{"formula": "amorphous InGaZnO4", "case": "O atom (bonded to 1 In, 1 Ga and 2 Zn; 2.90 Å from the defect) at an O vacancy holding one H (charge -1; as H on metal; the missing O was bonded to 1 Ga and 2 Zn; nearest metals Ga at 1.7 Å, Zn at 1.9 Å, Zn at 2.1 Å, Ga at 3.2 Å and Ga at 3.6 Å)", "xc": "HSE06 on r²SCAN geometries", "remark": "such values missed their lab check; a learned potential made the glass; it may ionize in a larger cell; metals trap two of the electrons, and in HSE06 such forms are almost never as stable as charge +1", "C_Q (e²qQ/h) of ¹⁷O [MHz]": -2.81}